First-principles data

* low-density amorphous InGaZnO4 (5.53 g/cm³), Zn atom (neighbours O at 1.92, 1.93, 1.99 and 2.01 Å; nearest metal Zn at 3.00 Å; 4.71 Å from the defect) at an O vacancy holding one H (charge 0; as H on metal; the missing O was bonded to 3 In and 1 Ga; nearest metals Ga at 1.9 Å, In at 2.3 Å, In at 2.5 Å, In at 2.8 Å and In at 2.9 Å): LAK on r2SCAN geometries (remark: not checked against measurements; a learned potential made the glass; the isotropic part lacks core polarization; this form is never the stable one in HSE06) isotropic HFCC of ⁶⁷Zn -7.1 MHz, principal value of A(⁶⁷Zn) with the smallest magnitude -6.7 MHz, ⁶⁷Zn hyperfine tensor eigenvalue of second-largest magnitude -6.9 MHz, largest-magnitude ⁶⁷Zn A-tensor principal component -7.6 MHz